Calculated properties

crystal & space group & functional & formation energy [eV per atom] \\
\hline
MnHgF₆ & #148 & r2SCAN+U & -2.2 \\